Simulation summary

Within DFT-HSE06, the (100) surface plane of K2Sn3Te5 in C2/m (thickness t = 6.8 Å) is found to have an electron affinity of 3.3 eV.
Within DFT (LDA), substitutional germanium on the gallium site (GeGa) in a sheet of BGaNP (sublattice concentration 1/8) is found to have a work function of 3.9 eV.
A neutral oxygen vacancy defect (VO) (next to 2 Li, 1 Nb and 1 Ta) in Li2NbO6Ta in Pmm2 (40-atom supercell, referenced to the pure elements) was studied in DFT-HSE06 (remark: doubtful: it includes the strain energy of another functional's geometry), where its defect formation energy equals 6.3 eV.
Within DFT-r2SCAN, the (101) surface plane of Ni4W in I4/m (thickness t = 6.0 Å) is found to have a density of states within about 0.2 eV of the Fermi level of 1.156 states/eV per atom.
The (100) surface plane of AsGa3NP in Imm2 (thickness t = 5.5 Å) was studied in DFT-PBEsol, where its work function equals 4.8 eV.
Within BLYP+D3(BJ), Ga8Se3S5 in Cm is found to have a mean electron mass of 0.18 m_e.
Within DFT-HSE06, Au2Hg3Y2 in C2/m is found to have a density of states within about 0.4 eV of the Fermi level of 0.460 states/eV per atom.
The (11-20) surface plane of ClCsF6 in R-3 (thickness t = 15.8 Å) was studied in r2SCAN-L, where its ionization energy equals 7.9 eV.